Calculated properties

We ran PBEsol on HSE06 geometries on N at a substitutional site paired with Ga at a substitutional site (N_Ge–Ga_Ge) in diamond-cubic germanium (at the measured lattice, charge -1, spin 1/2, about C3v symmetry, nucleus: Ge with 4 Ge at 2.45 to 2.48 Å, 4.21 Å from the atom with the most spin, mean of 6 alike) (remark: the cell is far too small for this state; sensitive to the k-mesh; rough, as it's sensitive to the k-mesh; the isotropic part lacks core polarization) and found that its ⁷³Ge isotropic HF parameter a is -17.6 MHz and its uniaxial part (A∥ − A_iso)/2 of the Ge-73 hyperfine tensor is -0.44 MHz.
When a Ge vacancy defect paired with Si at the Ge position (Vac_Ge–Si_Ge) in rutile germanium oxide (charge -3, spin 1/2, about C1 symmetry, nucleus: Ge with 6 O at 1.85 to 1.96 Å, 3.66 Å from the atom with the most spin) is calculated with r2SCAN on HSE06 geometries (remark: the isotropic part lacks core polarization), the ⁷³Ge isotropic HF parameter a is 1.70 MHz and the uniaxial part (A∥ − A_iso)/2 of the Ge-73 hyperfine tensor is -0.03 MHz.